Computed values

LiPaS$_3$ (C2/m) | r2SCAN+rVV10 | distance to the convex hull 44 meV/atom | cohesive energy per atom 5.23 eV atom⁻¹ | volumetric mass density 4.58 g/cm³ | formation enthalpy with spin-orbit coupling -1.700 eV atom⁻¹